Computed values

crystal	space group	functional	result	observed
orthorhombic scandium manganese carbide Sc₃MnC₄	Immm, No. 71	r²SCAN	mean atomic volume 11.4 Å³ per atom	-
orthorhombic lithium metaborate	Cmc2₁, No. 36	r²SCAN	D_calc 2.17 g cm⁻³	LiBO2 (phase not stated): density = 2.18 g/cm³ (298 K, monoclinic)
orthorhombic Rb₂Po₂O₅	Imm2, No. 44	r²SCAN	D_calc 6.36 g cm⁻³; signed distance to the hull of all other phases (positive above) 42 meV atom⁻¹; cohesion energy 3.52 eV per atom	-
triclinic magnesium aluminum sulfide MgAlS₄	P1̄, No. 2	r²SCAN	mean atomic volume 18.0 Å³ per atom	-